[GGA-PBE] ordered NbAs0.5P0.5(010) slab (Imm2), 6.8 Å film: electron work function = 4.67 eV
[r²SCAN] Ti2Co3Al3(11-20) slab (R3m), 6.9 Å film (remark: doubtful): electron work function = 3.87 eV
[PBE+D2] Ag2PdO2(100) slab (Immm), 9.2 Å film: electron work function = 4.83 eV
[PBE+rVV10L] NbSn2Se6, sheet: electron work function = 5.44 eV
[r2SCAN+rVV10] Mo3ReS8 (Cm), sheet, 2 layers (remark: doubtful): electron work function = 4.45 eV
[rev-vdW-DF2] 1T-titanium diselenide (P-3m1), nanosheet, 1 layer (remark: doubtful): electron work function = 5.48 eV
[BLYP] V2RuCoSi2(100) slab (Pmn21), 7.4 Å film: electron work function = 4.34 eV
[LDA] Li2RuSb2 (Cmcm), (010) surface, 14.0 Å film: electron work function = 3.91 eV
[PBE+D3(BJ)] SnSb2Te4, bismuth on the tin site in a sheet, under +1% of biaxial strain in its plane, 1 in 4: electron work function = 4.14 eV
[GGA-PBEsol] NiSb2 (nickel diantimonide) (Pnnm), (010) surface, 6.3 Å film: electron work function = 4.45 eV
[GGA-PBE] CoPdGeSi (P21), (100) surface, 9.4 Å film: electron work function = 4.46 eV
[GGA-PBEsol] TiGe2 (titanium digermanide) (Immm), (010) surface, 5.3 Å film: electron work function = 4.35 eV